First-principles data

Within r2SCAN+rVV10, triclinic C₆H₁₀N₄O₈S₂Zn (P-1) is found to have a formation energy of -0.6 eV atom⁻¹.

Within r²SCAN, monoclinic Cr1 La2 S6 Sc1 (P2₁/c) (at T = 300 K) is found to have a lattice thermal conductivity of 2.8 W/(m K), an isotopically pure lattice thermal conductivity of 2.8 W/(m K), a phonon thermal conductivity for a grain size of 100 nm of 1.9 W/(m K), a thermal diffusivity of the lattice of 1.6 mm²/s, a volumetric heat capacity at constant volume of 1.75 MJ/(m³ K) and a heat-capacity-weighted anharmonic linewidth (% of frequency) of 1.9.

rhombohedral O3 Se1 Y3 (R-3) was studied in r²SCAN, where its frequency of the highest phonon mode equals 557 cm^-1, its highest longitudinal-optic mode frequency at the Brillouin zone centre equals 554 cm^-1, its arithmetic mean of the phonon frequencies equals 270 cm^-1, its equivalent Debye temperature for the first phonon frequency moment equals 518 K, its width of the widest forbidden frequency range between phonon bands equals 42 cm^-1 and its phonon zero-point energy E_ZP equals 50.2 meV atom⁻¹.

Within r²SCAN, rhombohedral perovskite LaGaO₃ (at T = 300 K) is found to have an ω at 50% κ_ph accumulation of 110 cm^-1 and an ω at 90% κ_ph accumulation of 453 cm^-1.

Within r²SCAN, orthorhombic Lu1 Ni1 Si2 (Cmcm) is found to have a plasma energy ħω_p of 4.9 eV, a root-mean-square Fermi velocity of 0.68 ×10⁶ m/s, a density of states at the Fermi level for both spins of 0.32 per eV per atom, an electron-phonon coupling parameter λ_ep of 0.39, a λ_tr of 0.39 and an energy below which phonons contribute 50% of the transport coupling constant λ_tr of 19 meV.

A15 Nb₃Ir was studied in r²SCAN, where its phonon cutoff energy equals 38 meV.

Within r²SCAN, orthorhombic Ag1 Ca2 S4 Sb1 (Fmm2) is found to have a refractive index n_a (E ∥ a) of 2.878, a n_b of 2.939 and a refractive index for light polarized along the c axis of 2.679.

Within r2SCAN + SOC, hole-type charge carriers in orthorhombic S4 Sc2 Sr1 (Pnma) is found to have a S (600 K, doping 1e+18 cm⁻³) of 599 μV/K, a S (600 K, doping 1e+19 cm⁻³) of 402 μV/K, a S (600 K, doping 1e+20 cm⁻³) of 216 μV/K and a S (600 K, doping 1e+21 cm⁻³) of 90 μV/K.